DFT results

According to ωB97M(2) with measured sublimation enthalpies and rev-vdW-DF2's formation energy of the solid, the reaction Ni(CH2CHCH2)Cp(g) + SiH4(g) → NiSi(s) + CpH(g) + CH3CHCH2(g) + H2(g) (remark: the same calculation in ωB97M-V missed its lab check) has a heat of reaction at 298 K (ΔH) of -0.77 eV.
At the ωB97X-D3(BJ) level, gaseous Se(NH2)2 (name: diamidoselenium) shows a zero point energy (ZPE) of 1.453 eV, a minimum harmonic frequency ω_min of 266 cm-1 and a highest vibrational frequency in the harmonic approximation of 3668 cm-1.
According to ωB97M-V/SMD//B3LYP-D4, the first transition state in the aqueous cleavage of the Si-O bond of Si(OH)2-O in the ring Si(OH)2O(Si(OH)2O)3 (a cluster model of SiO2) by HF (3 further explicit waters, etchant at 1 mol/L, associative path; at this point: Si-F forms and H transfer) has a Si-O Wiberg bond order (bond to the leaving group) of 0.70, a q_IAO(central Si) of 1.93 e, a charge of the departing O atom in the intrinsic atomic orbital basis of -1.02 e and a Wiberg index of the developing Si···F bond of 0.22.
According to transition-state theory on rev-vdW-DF2//r2SCAN+rVV10, tetrakis(dimethylamido)hafnium adsorbed on a full inhibitor layer of tris(dimethylamino)(methyl)silane (bound by SiMe(NMe2)3 + H* → SiC5H15N2* + C2H7N; 1.4 per nm²) on amorphous SiO2 with 4.1 OH per nm² (1.45 nm² cell) (remark: not checked against measurements; one patch of a glass that a learned potential made; the slab has a lower form; with estimated vibrations) has an Arrhenius activation energy E_a,des for desorption of the intact molecule, T = 250 °C of 0.70 eV, a lg(k_des/s⁻¹), molecular desorption, T = 150 °C of 10.7 and a lg(k_des/s⁻¹), molecular desorption, T = 250 °C of 12.3.